Calculated properties

With DFT-r2SCAN, we obtain for triclinic Ag$_2$CdSiSe$_3$S (P1) a mass that the first step gives off as Se of 12.6 %.